DFT results

When F-43m InSb(100) on Fm-3m NaI(100) is calculated with r2SCAN+rVV10, the interface separation energy is 0.395 J m-2, the minimum distance across the interface d$_{min}$ is 3.23 angstrom and the interface dipole Δ is 0.746 eV. When the PtIn$_{2}$(111) [Fm-3m]/ZnSe(111)A [F-43m] interface, lattice match 2 is calculated with r2SCAN+rVV10 with HSE06 band edges (remark: this method failed a lab check: a barrier's change between two metals on one substrate), the barrier height Φ$_{Bn}$ is 1.16 eV and the barrier height Φ$_{Bp}$ is 1.18 eV. We ran r2SCAN+rVV10 with HSE06 band edges on Rb$_{2}$O(111) [Fm-3m] deposited on RbHoO$_{2}$(10-11) [R-3m], lattice match 2 (remark: 4f levels left out) and found that its barrier height for holes going from Rb$_{2}$O to RbHoO$_{2}$ is 2.43 eV and its barrier height for electrons going from RbHoO$_{2}$ to Rb$_{2}$O is 0.112 eV. When Si$_{3}$Ge(112) [P-4m2] [diamond structure (110)] deposited on Zn$_{2}$PN$_{3}$(100) [Cmc2$_{1}$] is calculated with r2SCAN+rVV10 with HSE06 band edges, the barrier height for holes going from Si$_{3}$Ge to Zn$_{2}$PN$_{3}$ is 2.27 eV and the barrier height for electrons going from Zn$_{2}$PN$_{3}$ to Si$_{3}$Ge is -1.12 eV. We ran r2SCAN+rVV10 on BeAl$_{2}$O$_{4}$(100) [Pnma] grown on Bi$_{2}$TeO$_{6}$(110) [Cmce] and found that its interface separation energy is 2.09 J m-2, its minimum distance across the interface d$_{min}$ is 1.77 angstrom and its interface dipole Δ is -0.348 eV. We ran r2SCAN+rVV10 with HSE06 band edges on ZrO$_{2}$(101) [P4$_{2}$/nmc] deposited on WS$_{2}$(0001) [P6$_{3}$/mmc] and found that its barrier height for holes going from ZrO$_{2}$ to WS$_{2}$ is -2.73 eV and its barrier height for electrons going from WS$_{2}$ to ZrO$_{2}$ is 1.45 eV. When SrBi$_{2}$Ta$_{2}$O$_{9}$(100) [Cmc2$_{1}$] grown on CaSnO$_{3}$(010) [Pnma] is calculated with r2SCAN+rVV10, the interface separation energy is 2.16 J m-2, the minimum distance across the interface d$_{min}$ is 2.04 angstrom and the interface dipole Δ is 1.73 eV. When SrO(100) [Fm-3m] deposited on BaGeO$_{3}$(001) [P2$_{1}$2$_{1}$2$_{1}$] is calculated with r2SCAN+rVV10 with HSE06 band edges, the barrier height for holes going from SrO to BaGeO$_{3}$ is 2.08 eV and the barrier height for electrons going from BaGeO$_{3}$ to SrO is 1.35 eV. We ran r2SCAN+rVV10 on ZnGa$_{2}$O$_{4}$(110) [Fd-3m] grown on MgB$_{7}$(010) [Imma] and found that its interface separation energy is 3.10 J m-2, its minimum distance across the interface d$_{min}$ is 1.49 angstrom and its interface dipole Δ is 0.676 eV. When perovskite calcium metaplumbate is calculated with HSE06, the theoretical lowest direct bandgap is 1.71 eV. When tetragonal ZrTe (zirconium monotelluride) (space group I4$_{1}$md, #109) is calculated with r2SCAN, the formation energy is -1.03 eV/atom. We ran r2SCAN+rVV10 on RhSi(100) [P2$_{1}$3] grown on SrS(100) [Fm-3m] (remark: this method failed a lab check: work of separation) and found that its interface separation energy is 0.806 J m-2.